First-principles data

| formula | space group | functional | result |
|---|---|---|---|
| Y5W4Mo2O26 | P-1 | r²SCAN+U | E_form -2.75 eV per atom |
| Sr3Be2ZnSi3 | Cmcm | r2SCAN meta-GGA | E_form -0.39 eV per atom |
| KZr2CO2 | P-3m1 | r2SCAN meta-GGA | bulk modulus K 140 GPa |
| ZrVC2 | P63/mmc | r2SCAN meta-GGA | mean atomic volume 10.9 Å3/atom |